Simulation summary

We ran rev-vdW-DF2 on the (100) surface of HfPtPd2 (space group I4/mmm) (9.9 Å film) and found that its density of states N(E) averaged over approximately EF ± 0.2 eV is 0.393 states/eV per atom.

When monoclinic PdCuBr6 (space group No. 12) is calculated with HSE06+D3(BJ) (remark: doubtful: it includes the strain energy of another functional's geometry), the ΔHf is -0.46 eV per atom.

Experiment gives Al2O3 (phase not stated) an electron affinity of 1.92 eV. When a (100) slab of orthorhombic Al2O3 (alumina) (space group No. 36) (9.7 Å thick) is calculated with GGA-PBEsol, the CBM depth below vacuum is 6.25 eV.

When a (100) slab of monoclinic K2Sn3Te5 (space group No. 12) (13.6 Å thick) is calculated with PBEsol+D3(BJ), the ionization energy is 3.64 eV.

We ran r2SCAN+D3(BJ) on a free-standing 2D crystal of triclinic HfZr2S3Te3 (space group No. 1) (2-layer slab) (remark: doubtful: so small a gap may close between the k-points) and found that its calculated band gap Eg is 0.09 eV.

We ran SOGGA11 on tetragonal Fe5CoNi4 (space group No. 123) and found that its density of states N(E) averaged over approximately EF ± 0.4 eV is 1.188 states/eV per atom, its near-EF spin polarization is -3.88 % and its largest on-site spin moment is 2.414 μ_B.

We ran DSH on the point defect Vac_{O}^× in triclinic Ac2MnO2Se2 (space group No. 2) (28 atoms/cell) and found that its calculated widest band gap in the vicinity of the Fermi level is 1.649 eV, its calculated gap between the highest occupied and lowest unoccupied levels is 1.330 eV, its total spin moment per cell is 0.000 μ_B and its largest on-site spin moment is 4.458 μ_B.

When rhombohedral MgPSe3 (space group No. 148) is calculated with HSEsol, the calculated minimum direct band gap is 3.000 eV.

When the point defect Vac_{C}^× in tetragonal Y2FeZnC (space group No. 123) (30 atoms/cell) is calculated with PBEsol+DMFT, the maximum long-time d-shell magnetic moment in the paramagnetic phase is 0.821 μ_B and the instantaneous d-shell moment (maximum over sites) is 1.984 μ_B.

We ran GGA-PBEsol on the point defect W_{Au} in Au (gold) (substitution level 1/27) and found that its density of states N(E) averaged over approximately EF ± 0.4 eV is 0.507 states/eV per atom.

We ran r²SCAN on a neutral Na vacancy (site 2 of 2) in Na2ScAgF6 (space group R3) (30-atom cell) and found that its total spin moment per cell is 1 μ_B and its largest on-site spin moment is 0.571 μ_B.

When monoclinic LiMgCl2Br (space group No. 11) is calculated with GGA-PBEsol, the calculated minimum direct band gap is 4.881 eV.

We ran r²SCAN on tetragonal Mg3NiAu2 (space group No. 123) and found that its atomic volume is 16.2 Å3/atom.

When a (111) slab of AuCu3-type YTl3 (5.4 Å thick) is calculated with sX-LDA (remark: doubtful: it includes the strain energy of another functional's geometry), the E_surf is 0.74 J m-2.

When a (010) slab of monoclinic TiCoNi4Al4 (space group No. 8) (8.1 Å thick) is calculated with r²SCAN, the density of states N(E) averaged over approximately EF ± 0.2 eV is 0.589 states/eV per atom.

When the point defect O_{N} (next to 1 Cr, 1 Ti and 4 W) in tetragonal TiWCr2N2 (space group No. 99) (substitution level 1/8) is calculated with HSE, the density of states N(E) averaged over approximately EF ± 0.4 eV is 0.301 states/eV per atom.

We ran GGA-PBEsol on tetragonal Co3Zn (space group No. 123) and found that its atomic volume is 11.0 Å3/atom.

When monoclinic CsMgInAs2 (space group No. 12) is calculated with AM05, the mh* (harmonic average over directions) is 0.559 m0.

We ran HISS on a (100) slab of monoclinic Sc3PdGe3 (space group No. 12) (9.5 Å thick) and found that its work function is 3.81 eV.

We ran r2SCAN+D3(BJ) on the point defect N_{Te} in CdI2-type palladium ditelluride (substitution level 1/18) and found that its energy of substitution is 4.31 eV.

When a (11-20) slab of trigonal TiTa2WN4 (space group No. 156) (7.2 Å thick) is calculated with r²SCAN, the work function is 4.48 eV.

When the point defect Cd_{Sc} in orthorhombic ScIn2AlN4 (space group No. 38) (substitution level 1/4) is calculated with optB88-vdW, the total spin moment per cell is 1 μ_B and the largest on-site spin moment is 0.215 μ_B.

We ran HSE on a (100) slab of tetragonal Hf2WSi2 (space group No. 127) (13.2 Å thick) and found that its work function is 4.12 eV.

When a neutral Ni vacancy in Rh3Ni (space group I4/mmm) (32-atom cell, Rh-rich) is calculated with GGA-PBEsol, the defect formation energy is 1.81 eV.

When monoclinic MgPtAu6 (space group No. 12) is calculated with GAM, the density of states N(E) averaged over approximately EF ± 0.4 eV is 0.341 states/eV per atom.

When the point defect K_{Ca} in fluorite calcium fluoride (25% K doping) is calculated with GGA-PBEsol, the total spin moment per cell is 1 μ_B and the largest on-site spin moment is 0.127 μ_B.

We ran GGA-PBEsol on the point defect Ge_{Al} (next to 4 Al, 2 Ir and 6 Pt) in orthorhombic IrPt2Al3 (space group No. 69) (substitution level 1/12) and found that its energy of substitution is 1.89 eV.

When Y substituting for Sc in Lu2ScAlO6 (space group C2/m) (1 in 4) is calculated with r2SCAN+D3(BJ)-ATM, the energy of substitution is 1.12 eV.

When the point defect P_{i}^× in tetragonal Al3PAs2 (space group No. 119) (30 atoms/cell) is calculated with r²SCAN, the total spin moment per cell is 1 μ_B, the largest on-site spin moment is 0.199 μ_B and the median photon energy of the optical transitions is 4.670 eV.

When monoclinic LuScCl4Br2 (space group No. 5) is calculated with PET-MAD-S 1.6+D3(BJ) (machine-learned potential), the polycrystalline shear modulus in the Voigt-Reuss-Hill approximation is 8.09 GPa, the Young's modulus E in the Hill approximation is 20.66 GPa, the ω_max(Γ) of the simulation cell is 304.3 cm^-1, the enthalpy of mixing ΔH_mix from the C2/m end members ScCl2Br and LuCl2Br is -3.274 meV per atom and the νH is 0.276.

We ran HSE on a (010) slab of monoclinic YHOSe (space group No. 11) (5.9 Å thick) and found that its CBM depth below vacuum is 2.05 eV.

We ran GGA-PBEsol on the point defect Bi_{Pb} (site 1 of 4) in monoclinic Pb7Se5Te2 (space group No. 12) (substitution level 1/21) and found that its energy of substitution is 0.85 eV.